Relaxed structures from a DFT study of a neutral Al atom on In's site in clean InAs(111)B-2×2

They can include metastable forms and reference structures, such as a clean host or a free molecule. Learned potentials proposed many of the starting structures, and made any amorphous part.

A slab (AlAs72H18In59), relaxed in r2SCAN+rVV10 with the first 45 atoms held:
150
Lattice="14.8993 0 0 7.4496 12.9031 0 0 0 32.5" pbc="T T F"
H 13.459 0.086 6
H 0.794 1.204 6
H 8.095 3.011 6
H 6.009 4.388 6
H 8.244 5.505 6
H 15.544 7.312 6
H 13.459 8.689 6
H 15.694 9.806 6
H 8.095 11.613 6
As 0 0 6.51
As 7.45 4.301 6.51
As 14.899 8.602 6.51
H 7.45 0 7.4
H 3.725 2.151 7.4
H 11.175 2.151 7.4
H 14.899 4.301 7.4
H 3.725 6.452 7.4
H 11.175 6.452 7.4
H 7.45 8.602 7.4
H 11.175 10.753 7.4
H 18.624 10.753 7.4
In 0 0 9.15
In 7.45 0 9.15
In 3.725 2.151 9.15
In 11.175 2.151 9.15
In 7.45 4.301 9.15
In 14.899 4.301 9.15
In 3.725 6.452 9.15
In 11.175 6.452 9.15
In 7.45 8.602 9.15
In 14.899 8.602 9.15
In 11.175 10.753 9.15
In 18.624 10.753 9.15
As 2.483 0 10.028
As 9.933 0 10.028
As 6.208 2.151 10.028
As 13.658 2.151 10.028
As 2.483 4.301 10.028
As 9.933 4.301 10.028
As 6.208 6.452 10.028
As 13.658 6.452 10.028
As 9.933 8.602 10.028
As 17.383 8.602 10.028
As 6.208 10.753 10.028
As 13.658 10.753 10.028
In 9.915 0.002 12.631
In 17.372 4.301 12.633
In 9.915 8.601 12.631
In 2.456 0 12.676
In 13.681 2.142 12.662
In 6.233 2.161 12.662
In 9.906 4.301 12.677
In 6.233 6.442 12.662
In 13.681 6.461 12.662
In 17.356 8.602 12.676
In 13.678 10.737 12.664
In 6.228 10.77 12.664
As 4.971 -0.001 13.507
As 12.403 0.007 13.486
As 4.964 4.301 13.486
As 12.42 4.301 13.514
As 4.971 8.603 13.507
As 12.403 8.596 13.486
As 8.697 2.14 13.577
As 1.248 2.162 13.57
As 16.147 6.439 13.571
As 8.697 6.462 13.577
As 8.695 10.742 13.571
As 16.145 10.763 13.57
In 12.408 0.015 16.092
In 4.984 4.301 16.092
In 12.408 8.588 16.092
In 8.688 2.142 16.217
In 16.138 2.162 16.209
In 12.428 4.301 16.169
In 16.138 6.44 16.209
In 8.688 6.461 16.217
In 4.98 8.604 16.161
In 8.685 10.743 16.209
In 16.135 10.762 16.209
In 12.43 12.901 16.161
As 14.861 0.001 17.016
As 11.19 2.14 17.039
As 3.752 2.176 17.004
As 7.43 4.301 17.05
As 3.752 6.425 17.005
As 11.19 6.462 17.038
As 14.861 8.6 17.015
As 11.198 10.725 17.005
As 18.648 10.78 17.004
As 14.894 4.301 17.13
As 7.442 8.603 17.13
As 14.892 12.901 17.13
In 3.773 2.231 19.632
In 3.774 6.371 19.633
In 14.804 8.606 19.641
In 11.231 10.677 19.633
In 18.681 10.829 19.632
In 22.253 12.898 19.641
In 11.207 2.107 19.673
In 7.394 4.301 19.681
In 11.207 6.497 19.672
In 14.902 4.3 19.789
In 7.446 8.606 19.789
In 14.895 12.899 19.788
As 2.484 0 20.142
As 17.384 8.602 20.142
As 9.934 4.301 20.367
As 9.951 8.605 20.649
As 17.401 12.9 20.648
As 13.654 2.136 20.663
As 6.2 2.161 20.662
As 2.502 4.301 20.668
As 6.2 6.44 20.664
As 13.654 6.465 20.662
As 13.652 10.739 20.681
As 21.101 10.764 20.682
In 2.485 0 22.688
In 17.384 8.602 22.688
Al 9.934 4.301 22.769
In 10.159 0.021 23.32
In 13.527 1.967 23.331
In 6.118 2.356 23.33
In 6.116 6.247 23.332
In 13.526 6.632 23.33
In 10.157 8.578 23.321
In 2.711 4.301 23.351
In 13.544 10.556 23.361
In 20.997 10.946 23.362
As 8.808 2.346 23.777
As 12.189 4.299 23.782
As 8.806 6.254 23.781
As 4.845 0.01 23.871
As 1.296 2.039 23.87
As 16.194 6.563 23.868
As 19.743 8.591 23.875
As 16.212 10.652 23.868
As 8.765 10.853 23.87
As 12.408 0.01 24.652
As 4.979 4.3 24.652
As 12.406 8.588 24.651
As 3.927 0.011 26.139
As 1.759 1.242 26.137
As 9.216 3.054 26.082
As 11.368 4.298 26.086
As 9.216 5.54 26.084
As 16.65 7.361 26.137
As 18.817 8.591 26.141
As 16.669 9.854 26.136
As 9.227 11.652 26.138

A slab (AlAs72H18In59), relaxed in r2SCAN+rVV10 with the first 45 atoms held:
150
Lattice="14.8993 0 0 7.4496 12.9031 0 0 0 32.5" pbc="T T F"
H 13.459 0.086 6
H 0.794 1.204 6
H 8.095 3.011 6
H 6.009 4.388 6
H 8.244 5.505 6
H 15.544 7.312 6
H 13.459 8.689 6
H 15.694 9.806 6
H 8.095 11.613 6
As 0 0 6.51
As 7.45 4.301 6.51
As 14.899 8.602 6.51
H 7.45 0 7.4
H 3.725 2.151 7.4
H 11.175 2.151 7.4
H 14.899 4.301 7.4
H 3.725 6.452 7.4
H 11.175 6.452 7.4
H 7.45 8.602 7.4
H 11.175 10.753 7.4
H 18.624 10.753 7.4
In 0 0 9.15
In 7.45 0 9.15
In 3.725 2.151 9.15
In 11.175 2.151 9.15
In 7.45 4.301 9.15
In 14.899 4.301 9.15
In 3.725 6.452 9.15
In 11.175 6.452 9.15
In 7.45 8.602 9.15
In 14.899 8.602 9.15
In 11.175 10.753 9.15
In 18.624 10.753 9.15
As 2.483 0 10.028
As 9.933 0 10.028
As 6.208 2.151 10.028
As 13.658 2.151 10.028
As 2.483 4.301 10.028
As 9.933 4.301 10.028
As 6.208 6.452 10.028
As 13.658 6.452 10.028
As 9.933 8.602 10.028
As 17.383 8.602 10.028
As 6.208 10.753 10.028
As 13.658 10.753 10.028
In 9.914 0.003 12.633
In 17.364 4.302 12.632
In 9.915 8.603 12.632
In 13.682 2.141 12.661
In 6.233 2.161 12.663
In 9.906 4.301 12.677
In 6.233 6.443 12.662
In 13.685 6.462 12.664
In 17.356 8.601 12.677
In 13.683 10.742 12.661
In 6.233 10.762 12.663
In 9.905 12.9 12.678
As 4.971 -0.001 13.51
As 12.407 0 13.473
As 4.958 4.301 13.472
As 12.421 4.301 13.51
As 4.971 8.601 13.513
As 12.407 8.602 13.473
As 8.696 2.141 13.583
As 1.247 2.161 13.573
As 16.149 6.44 13.583
As 8.697 6.462 13.575
As 8.696 10.74 13.583
As 16.147 10.763 13.573
In 12.417 0 16.075
In 4.967 4.302 16.073
In 12.417 8.602 16.075
In 8.684 2.146 16.226
In 16.135 2.159 16.212
In 12.429 4.301 16.165
In 16.143 6.442 16.226
In 8.686 6.461 16.215
In 4.981 8.6 16.168
In 8.685 10.739 16.227
In 16.137 10.761 16.213
In 12.43 12.901 16.165
As 14.859 0.001 17.026
As 11.201 2.123 17.013
As 3.75 2.176 17.001
As 7.405 4.307 17.035
As 3.759 6.422 17.024
As 11.2 6.478 17.008
As 14.86 8.602 17.024
As 11.202 10.725 17.015
As 18.65 10.779 17.007
As 14.891 4.299 17.134
As 7.44 8.595 17.145
As 14.893 12.9 17.134
In 11.23 2.069 19.644
In 3.778 2.23 19.629
In 11.228 6.532 19.638
In 11.232 10.676 19.647
In 18.678 10.833 19.637
In 14.803 0.005 19.655
In 7.344 4.309 19.665
In 3.789 6.369 19.657
In 14.8 8.602 19.653
In 14.894 4.3 19.793
In 7.441 8.589 19.805
In 14.9 12.899 19.793
As 2.486 0.003 20.147
As 9.931 4.3 20.131
As 17.384 8.6 20.131
As 13.651 2.142 20.696
As 6.201 2.156 20.67
As 2.497 4.296 20.657
As 13.651 6.461 20.684
As 9.948 8.602 20.66
As 13.656 10.741 20.696
As 21.104 10.762 20.673
As 17.4 12.901 20.67
As 6.202 6.439 20.758
In 2.497 0.021 22.693
In 9.897 4.306 22.675
In 17.408 8.573 22.675
In 6.112 2.389 23.341
In 2.741 4.335 23.332
Al 6.118 6.294 23.263
In 10.116 8.582 23.339
In 21.002 10.899 23.35
In 13.547 1.96 23.378
In 13.527 6.643 23.361
In 13.547 10.562 23.378
In 17.617 12.883 23.351
As 8.621 6.338 23.798
As 4.905 8.484 23.801
As 4.851 0.033 23.887
As 1.33 2.066 23.884
As 8.761 2.25 23.867
As 12.24 4.311 23.886
As 16.197 6.559 23.866
As 16.239 10.605 23.884
As 8.766 10.878 23.867
As 5.066 4.473 24.518
As 12.379 8.597 24.658
As 19.878 12.869 24.658
As 9.156 3.08 26.132
As 11.276 4.388 26.138
As 9.077 5.568 26.084
As 16.715 7.318 26.131
As 18.908 8.493 26.086
As 16.788 9.808 26.136
As 9.219 11.663 26.139
As 3.926 0.008 26.153
As 1.77 1.253 26.15

A slab (AlAs72H18In59), relaxed in r2SCAN+rVV10 with the first 45 atoms held:
150
Lattice="14.8993 0 0 7.4496 12.9031 0 0 0 32.5" pbc="T T F"
H 13.459 0.086 6
H 0.794 1.204 6
H 8.095 3.011 6
H 6.009 4.388 6
H 8.244 5.505 6
H 15.544 7.312 6
H 13.459 8.689 6
H 15.694 9.806 6
H 8.095 11.613 6
As 0 0 6.51
As 7.45 4.301 6.51
As 14.899 8.602 6.51
H 7.45 0 7.4
H 3.725 2.151 7.4
H 11.175 2.151 7.4
H 14.899 4.301 7.4
H 3.725 6.452 7.4
H 11.175 6.452 7.4
H 7.45 8.602 7.4
H 11.175 10.753 7.4
H 18.624 10.753 7.4
In 0 0 9.15
In 7.45 0 9.15
In 3.725 2.151 9.15
In 11.175 2.151 9.15
In 7.45 4.301 9.15
In 14.899 4.301 9.15
In 3.725 6.452 9.15
In 11.175 6.452 9.15
In 7.45 8.602 9.15
In 14.899 8.602 9.15
In 11.175 10.753 9.15
In 18.624 10.753 9.15
As 2.483 0 10.028
As 9.933 0 10.028
As 6.208 2.151 10.028
As 13.658 2.151 10.028
As 2.483 4.301 10.028
As 9.933 4.301 10.028
As 6.208 6.452 10.028
As 13.658 6.452 10.028
As 9.933 8.602 10.028
As 17.383 8.602 10.028
As 6.208 10.753 10.028
As 13.658 10.753 10.028
In 9.91 0.01 12.635
In 17.378 4.301 12.635
In 9.91 8.593 12.635
In 13.684 2.142 12.661
In 6.234 2.162 12.662
In 9.903 4.301 12.678
In 6.234 6.441 12.662
In 13.683 6.461 12.661
In 17.356 8.604 12.676
In 13.68 10.741 12.661
In 6.23 10.765 12.661
In 9.907 12.901 12.676
As 4.972 -0.001 13.506
As 12.404 0.004 13.47
As 4.97 4.301 13.493
As 12.42 4.301 13.507
As 4.972 8.602 13.506
As 12.404 8.599 13.471
As 8.691 2.149 13.594
As 1.25 2.162 13.569
As 16.148 6.44 13.569
As 8.691 6.453 13.594
As 8.696 10.739 13.57
As 16.146 10.765 13.57
In 12.413 0.002 16.072
In 4.992 4.301 16.1
In 12.412 8.6 16.073
In 4.981 -0.001 16.16
In 8.673 2.163 16.239
In 16.136 2.161 16.207
In 12.43 4.301 16.16
In 8.673 6.439 16.239
In 16.136 6.441 16.207
In 4.982 8.603 16.16
In 8.688 10.742 16.208
In 16.137 10.763 16.208
As 14.859 0 17.011
As 11.195 2.127 17.004
As 3.75 2.177 16.994
As 3.75 6.425 16.995
As 11.195 6.474 17.004
As 14.859 8.602 17.011
As 11.2 10.726 17.004
As 18.65 10.779 17.003
As 7.444 0 17.126
As 14.892 4.301 17.128
As 7.444 8.601 17.126
As 7.404 4.3 17.156
In 14.805 -0.001 19.638
In 11.193 2.092 19.632
In 3.816 2.254 19.621
Al 7.391 4.301 19.63
In 3.817 6.348 19.621
In 11.194 6.511 19.632
In 14.806 8.603 19.638
In 11.234 10.68 19.634
In 18.684 10.826 19.633
In 7.452 0.039 19.783
In 14.896 4.301 19.786
In 7.452 8.562 19.783
As 2.502 0.022 20.117
As 9.813 4.301 20.105
As 17.401 8.58 20.117
As 6.284 2.289 20.595
As 6.283 6.312 20.595
As 13.631 2.141 20.663
As 2.503 4.301 20.651
As 13.632 6.46 20.663
As 9.954 8.606 20.659
As 6.217 10.742 20.666
As 13.667 10.762 20.667
As 17.404 12.899 20.659
In 2.487 0.007 22.661
In 9.911 4.301 22.655
In 17.386 8.598 22.66
In 13.544 1.957 23.341
In 6.114 2.365 23.288
In 2.717 4.301 23.328
In 6.112 6.238 23.289
In 13.546 6.646 23.341
In 10.167 8.605 23.338
In 13.556 10.564 23.344
In 21.009 10.942 23.343
In 17.617 12.898 23.338
As 4.851 0.019 23.824
As 12.27 4.301 23.836
As 19.751 8.585 23.822
As 1.311 2.042 23.852
As 8.763 2.259 23.857
As 8.762 6.342 23.857
As 16.212 6.561 23.851
As 16.222 10.631 23.864
As 8.774 10.874 23.862
As 4.982 4.301 24.626
As 12.424 8.606 24.651
As 19.874 12.897 24.651
As 3.956 0.036 26.1
As 1.788 1.261 26.119
As 9.211 3.055 26.123
As 11.368 4.301 26.109
As 9.21 5.546 26.123
As 16.689 7.339 26.118
As 18.858 8.564 26.099
As 16.71 9.83 26.124
As 9.258 11.673 26.124

A slab (AlAs72H18In59), relaxed in r2SCAN+rVV10 with the first 45 atoms held:
150
Lattice="14.8993 0 0 7.4496 12.9031 0 0 0 32.5" pbc="T T F"
H 13.459 0.086 6
H 0.794 1.204 6
H 8.095 3.011 6
H 6.009 4.388 6
H 8.244 5.505 6
H 15.544 7.312 6
H 13.459 8.689 6
H 15.694 9.806 6
H 8.095 11.613 6
As 0 0 6.51
As 7.45 4.301 6.51
As 14.899 8.602 6.51
H 7.45 0 7.4
H 3.725 2.151 7.4
H 11.175 2.151 7.4
H 14.899 4.301 7.4
H 3.725 6.452 7.4
H 11.175 6.452 7.4
H 7.45 8.602 7.4
H 11.175 10.753 7.4
H 18.624 10.753 7.4
In 0 0 9.15
In 7.45 0 9.15
In 3.725 2.151 9.15
In 11.175 2.151 9.15
In 7.45 4.301 9.15
In 14.899 4.301 9.15
In 3.725 6.452 9.15
In 11.175 6.452 9.15
In 7.45 8.602 9.15
In 14.899 8.602 9.15
In 11.175 10.753 9.15
In 18.624 10.753 9.15
As 2.483 0 10.028
As 9.933 0 10.028
As 6.208 2.151 10.028
As 13.658 2.151 10.028
As 2.483 4.301 10.028
As 9.933 4.301 10.028
As 6.208 6.452 10.028
As 13.658 6.452 10.028
As 9.933 8.602 10.028
As 17.383 8.602 10.028
As 6.208 10.753 10.028
As 13.658 10.753 10.028
In 9.915 0.002 12.63
In 17.365 4.299 12.63
In 9.911 8.602 12.631
In 13.681 2.142 12.661
In 6.231 2.16 12.661
In 9.901 4.311 12.682
In 6.235 6.445 12.662
In 13.684 6.463 12.661
In 17.368 8.602 12.682
In 13.685 10.742 12.661
In 6.234 10.76 12.662
In 9.901 12.893 12.682
As 12.408 -0.001 13.466
As 4.958 4.302 13.466
As 12.419 4.303 13.508
As 4.983 8.602 13.533
As 12.406 8.602 13.466
As 12.42 12.901 13.508
As 8.696 2.142 13.571
As 1.247 2.158 13.571
As 16.149 6.441 13.571
As 8.691 6.472 13.594
As 8.691 10.731 13.595
As 16.15 10.763 13.571
In 4.968 4.303 16.067
In 12.415 8.602 16.067
In 19.868 12.902 16.067
In 4.979 0 16.162
In 8.688 2.142 16.21
In 16.138 2.159 16.21
In 12.429 4.301 16.162
In 16.138 6.443 16.21
In 8.676 6.482 16.241
In 5.004 8.602 16.196
In 8.676 10.722 16.242
In 16.138 10.761 16.21
As 11.202 2.121 17.002
As 3.752 2.18 17.001
As 7.411 4.302 17.012
As 3.752 6.424 17.002
As 11.199 6.48 17.001
As 14.858 8.602 17.012
As 11.199 10.724 17.001
As 18.652 10.779 17.001
As 22.31 12.901 17.012
As 7.444 -0.001 17.127
As 14.893 4.3 17.126
As 7.444 8.601 17.263
In 11.236 2.058 19.63
In 3.786 2.244 19.63
In 7.359 4.342 19.638
In 3.811 6.397 19.63
In 11.19 6.547 19.629
In 14.788 8.602 19.638
In 11.191 10.658 19.63
In 18.71 10.808 19.63
In 22.258 12.862 19.638
In 7.449 0 19.785
In 14.898 4.3 19.784
Al 7.449 8.602 19.769
As 2.49 0.01 20.126
As 9.94 4.291 20.126
As 17.373 8.602 20.125
As 6.274 6.562 20.608
As 9.81 8.602 20.594
As 6.274 10.641 20.608
As 13.666 2.114 20.666
As 6.217 2.186 20.665
As 2.515 4.324 20.652
As 13.625 6.463 20.665
As 13.626 10.74 20.666
As 17.414 12.879 20.653
In 2.492 0.012 22.67
In 9.941 4.291 22.67
In 17.373 8.603 22.669
In 13.554 1.95 23.344
In 6.106 2.352 23.343
In 2.712 4.31 23.332
In 6.113 6.287 23.288
In 13.538 6.643 23.342
In 10.127 8.602 23.278
In 13.536 10.561 23.343
In 21.014 10.918 23.288
In 17.612 12.893 23.333
As 8.763 6.331 23.847
As 8.764 10.873 23.847
As 4.839 0.009 23.866
As 1.316 2.043 23.864
As 8.767 2.258 23.863
As 12.288 4.293 23.866
As 16.201 6.567 23.861
As 19.727 8.602 23.851
As 16.199 10.637 23.864
As 4.986 4.337 24.612
As 12.373 8.601 24.613
As 19.886 12.866 24.613
As 1.766 1.242 26.13
As 9.213 3.059 26.131
As 11.37 4.304 26.132
As 9.213 5.551 26.12
As 16.666 7.355 26.128
As 18.823 8.6 26.123
As 16.666 9.846 26.13
As 9.215 11.654 26.12
As 11.372 12.9 26.132

A slab (AlAs72H18In59), relaxed in r2SCAN+rVV10 with the first 45 atoms held:
150
Lattice="14.8993 0 0 7.4496 12.9031 0 0 0 32.5" pbc="T T F"
H 13.459 0.086 6
H 0.794 1.204 6
H 8.095 3.011 6
H 6.009 4.388 6
H 8.244 5.505 6
H 15.544 7.312 6
H 13.459 8.689 6
H 15.694 9.806 6
H 8.095 11.613 6
As 0 0 6.51
As 7.45 4.301 6.51
As 14.899 8.602 6.51
H 7.45 0 7.4
H 3.725 2.151 7.4
H 11.175 2.151 7.4
H 14.899 4.301 7.4
H 3.725 6.452 7.4
H 11.175 6.452 7.4
H 7.45 8.602 7.4
H 11.175 10.753 7.4
H 18.624 10.753 7.4
In 0 0 9.15
In 7.45 0 9.15
In 3.725 2.151 9.15
In 11.175 2.151 9.15
In 7.45 4.301 9.15
In 14.899 4.301 9.15
In 3.725 6.452 9.15
In 11.175 6.452 9.15
In 7.45 8.602 9.15
In 14.899 8.602 9.15
In 11.175 10.753 9.15
In 18.624 10.753 9.15
As 2.483 0 10.028
As 9.933 0 10.028
As 6.208 2.151 10.028
As 13.658 2.151 10.028
As 2.483 4.301 10.028
As 9.933 4.301 10.028
As 6.208 6.452 10.028
As 13.658 6.452 10.028
As 9.933 8.602 10.028
As 17.383 8.602 10.028
As 6.208 10.753 10.028
As 13.658 10.753 10.028
In 9.916 0.002 12.629
In 17.367 4.303 12.63
In 9.904 8.582 12.639
In 2.458 -0.001 12.675
In 13.681 2.143 12.66
In 6.233 2.162 12.659
In 9.896 4.321 12.686
In 6.254 6.442 12.67
In 13.682 6.463 12.659
In 17.358 8.601 12.675
In 13.68 10.743 12.661
In 6.233 10.763 12.659
As 4.972 0.001 13.506
As 12.408 0 13.466
As 4.961 4.305 13.462
As 12.416 4.303 13.501
As 4.975 8.599 13.5
As 12.402 8.601 13.462
As 8.698 2.144 13.564
As 1.248 2.162 13.567
As 16.146 6.441 13.569
As 8.699 10.738 13.562
As 16.147 10.764 13.567
As 8.696 6.464 13.686
In 5.007 4.325 16.063
In 12.377 8.581 16.063
In 19.871 12.895 16.066
In 4.984 0.007 16.16
In 8.691 2.184 16.201
In 16.138 2.161 16.205
In 12.391 4.32 16.154
In 16.13 6.442 16.207
Al 8.687 6.462 16.174
In 5.016 8.578 16.153
In 8.691 10.701 16.199
In 16.136 10.762 16.205
As 7.487 4.426 16.95
As 11.054 6.476 16.939
As 11.204 2.118 16.996
As 3.767 2.2 16.989
As 3.747 6.423 16.996
As 14.833 8.599 17
As 11.203 10.728 16.996
As 18.665 10.757 16.988
As 22.323 12.879 17
As 7.456 0.024 17.115
As 14.866 4.303 17.115
As 7.517 8.478 17.058
In 11.233 2.063 19.624
In 3.783 2.238 19.618
In 7.369 4.326 19.588
In 3.778 6.371 19.625
In 11.198 6.53 19.579
In 14.795 8.602 19.626
In 11.23 10.673 19.624
In 18.682 10.826 19.617
In 22.256 12.896 19.626
In 7.464 8.576 19.731
In 7.451 0.006 19.773
In 14.891 4.301 19.773
As 2.49 0.004 20.116
As 9.939 4.292 20.126
As 17.377 8.6 20.116
As 6.217 2.185 20.635
As 2.495 4.301 20.648
As 13.626 6.462 20.634
As 9.951 8.599 20.643
As 6.217 10.739 20.634
As 17.403 12.896 20.649
As 13.658 2.132 20.662
As 6.206 6.438 20.657
As 13.655 10.746 20.662
In 2.488 0.005 22.66
In 9.937 4.3 22.668
In 17.38 8.603 22.66
In 13.55 1.952 23.339
In 6.107 2.353 23.319
In 2.708 4.301 23.328
In 6.099 6.257 23.336
In 13.538 6.643 23.318
In 10.159 8.599 23.324
In 13.546 10.561 23.338
In 21.006 10.932 23.317
In 17.612 12.898 23.328
As 4.841 0.007 23.846
As 16.202 6.564 23.841
As 19.731 8.597 23.85
As 8.767 10.867 23.845
As 1.311 2.035 23.857
As 8.765 2.262 23.855
As 12.287 4.296 23.857
As 8.76 6.335 23.855
As 16.208 10.637 23.855
As 4.968 4.298 24.637
As 12.416 8.597 24.637
As 19.874 12.886 24.632
As 3.93 0.002 26.116
As 1.77 1.241 26.123
As 9.217 3.054 26.124
As 11.375 4.3 26.125
As 9.218 5.545 26.124
As 16.656 7.351 26.113
As 18.817 8.591 26.118
As 16.663 9.842 26.122
As 9.225 11.653 26.115

A slab (AlAs72H18In59), relaxed in r2SCAN+rVV10 with the first 45 atoms held:
150
Lattice="14.8993 0 0 7.4496 12.9031 0 0 0 32.5" pbc="T T F"
H 13.459 0.086 6
H 0.794 1.204 6
H 8.095 3.011 6
H 6.009 4.388 6
H 8.244 5.505 6
H 15.544 7.312 6
H 13.459 8.689 6
H 15.694 9.806 6
H 8.095 11.613 6
As 0 0 6.51
As 7.45 4.301 6.51
As 14.899 8.602 6.51
H 7.45 0 7.4
H 3.725 2.151 7.4
H 11.175 2.151 7.4
H 14.899 4.301 7.4
H 3.725 6.452 7.4
H 11.175 6.452 7.4
H 7.45 8.602 7.4
H 11.175 10.753 7.4
H 18.624 10.753 7.4
In 0 0 9.15
In 7.45 0 9.15
In 3.725 2.151 9.15
In 11.175 2.151 9.15
In 7.45 4.301 9.15
In 14.899 4.301 9.15
In 3.725 6.452 9.15
In 11.175 6.452 9.15
In 7.45 8.602 9.15
In 14.899 8.602 9.15
In 11.175 10.753 9.15
In 18.624 10.753 9.15
As 2.483 0 10.028
As 9.933 0 10.028
As 6.208 2.151 10.028
As 13.658 2.151 10.028
As 2.483 4.301 10.028
As 9.933 4.301 10.028
As 6.208 6.452 10.028
As 13.658 6.452 10.028
As 9.933 8.602 10.028
As 17.383 8.602 10.028
As 6.208 10.753 10.028
As 13.658 10.753 10.028
In 9.913 0.001 12.629
In 2.496 4.301 12.639
In 9.913 8.601 12.629
In 2.456 0 12.674
In 13.684 2.142 12.66
In 6.217 2.185 12.67
In 9.906 4.301 12.674
In 6.217 6.418 12.67
In 13.684 6.461 12.66
In 17.355 8.602 12.674
In 13.682 10.746 12.66
In 6.231 10.76 12.66
As 4.972 0.006 13.498
As 12.407 0 13.463
As 12.42 4.301 13.504
As 4.972 8.596 13.498
As 12.407 8.602 13.463
As 8.69 2.141 13.561
As 1.251 2.166 13.561
As 4.957 4.301 13.611
As 16.15 6.436 13.561
As 8.69 6.461 13.561
As 8.696 10.741 13.568
As 16.146 10.764 13.567
In 12.416 0 16.064
Al 4.967 4.301 16.069
In 12.416 8.603 16.064
In 4.983 0.043 16.151
In 1.272 2.184 16.197
In 8.648 2.159 16.198
In 12.424 4.301 16.157
In 8.649 6.443 16.197
In 16.171 6.418 16.197
In 4.983 8.559 16.151
In 8.689 10.748 16.205
In 16.139 10.757 16.205
As 3.817 2.295 16.939
As 7.276 4.301 16.949
As 3.816 6.307 16.939
As 14.874 0.021 16.996
As 11.173 2.125 16.985
As 11.174 6.477 16.985
As 14.875 8.58 16.996
As 11.211 10.749 16.985
As 18.661 10.756 16.985
As 14.89 4.3 17.121
As 7.444 8.604 17.122
As 14.894 12.9 17.121
In 14.805 0.005 19.622
In 11.22 2.072 19.614
In 3.79 2.252 19.581
In 7.326 4.301 19.59
In 3.79 6.35 19.582
In 11.22 6.532 19.613
In 14.806 8.596 19.622
In 11.231 10.679 19.614
In 18.681 10.827 19.613
In 7.447 0 19.779
In 14.898 4.3 19.778
In 7.447 8.601 19.779
As 2.494 0.019 20.091
As 9.911 4.301 20.091
As 17.394 8.583 20.091
As 2.503 4.301 20.642
As 9.952 8.608 20.643
As 17.402 12.898 20.643
As 13.645 2.139 20.657
As 6.201 2.164 20.654
As 6.2 6.437 20.656
As 13.646 6.462 20.656
As 13.655 10.735 20.657
As 21.105 10.768 20.657
In 2.493 0.017 22.639
In 9.916 4.302 22.639
In 17.393 8.588 22.639
In 13.541 1.957 23.333
In 6.097 2.348 23.332
In 2.711 4.301 23.322
In 6.094 6.257 23.334
In 13.541 6.645 23.332
In 10.16 8.605 23.323
In 13.546 10.555 23.333
In 21 10.95 23.333
In 17.61 12.898 23.322
As 4.837 0.001 23.845
As 1.307 2.039 23.842
As 8.758 2.262 23.842
As 12.271 4.301 23.832
As 8.756 6.339 23.843
As 16.207 6.564 23.84
As 19.735 8.602 23.847
As 16.213 10.627 23.829
As 8.766 10.879 23.83
As 12.414 -0.001 24.643
As 4.964 4.301 24.643
As 12.413 8.601 24.643
As 3.922 0.001 26.111
As 1.765 1.247 26.109
As 9.214 3.054 26.109
As 11.37 4.3 26.103
As 9.214 5.545 26.11
As 16.662 7.355 26.108
As 18.818 8.601 26.112
As 16.662 9.846 26.101
As 9.216 11.659 26.102
